Calculated properties

[r²SCAN+rVV10] amorphous HfO2 with 6.7 OH per 100 Å² of surface, reaction O-H* + LaCp3 → O-La(C5H5)2* + CpH (LaCp3 = tris(cyclopentadienyl)lanthanum) at a full inhibitor layer of aniline (bound by aniline + OH* → C6H6N* + H2O; 4.2 per nm²), less one molecule per cell,, 1.19 nm² cell (remark: a surface atom is drawn up, over an unknown barrier; an unconfirmed saddle; one patch of a glass that a learned potential made): q_Bader of the reacting O atom at the transition state = -1.26 e, q_Bader of the reacting H atom at the transition state = 0.41 e, q_Bader of the reacting La atom at the transition state = 1.93 e, q_Bader of the reacting C atom at the transition state = -0.18 e
[r²SCAN+rVV10] amorphous Al2O3 with 7.2 OH per 100 Å² of surface, reaction O-H* + WOCl4 → O-WOCl3* + HCl at a full inhibitor layer of (dimethylamino)trimethylsilane (bound by SiMe3(NMe2) + H* → SiC3H9* + C2H7N; 2.7 per nm²), less one molecule per cell,, 1.11 nm² cell (remark: one patch of a glass that a learned potential made; the slab has a lower form): q_Bader of the reacting O atom at the transition state = -1.24 e, q_Bader of the reacting H atom at the transition state = 0.50 e, q_Bader of the reacting W atom at the transition state = 2.74 e, q_Bader of the reacting Cl atom at the transition state = -0.54 e
[r²SCAN+rVV10] amorphous SiO2 with 4.1 OH per nm², reaction O-H* + NiCp2 → O-Ni(C5H5)* + CpH (NiCp2 = bis(cyclopentadienyl)nickel) at a full inhibitor layer of (dimethylamino)trimethylsilane (bound by SiMe3(NMe2) + H* → SiC3H9* + C2H7N; 2.8 per nm²), less one molecule per cell,, 1.45 nm² cell (remark: one patch of a glass that a learned potential made; the slab has a lower form): q_Bader of the reacting O atom at the transition state = -1.47 e, q_Bader of the reacting H atom at the transition state = 0.40 e, q_Bader of the reacting Ni atom at the transition state = 0.94 e, q_Bader of the reacting C atom at the transition state = -0.19 e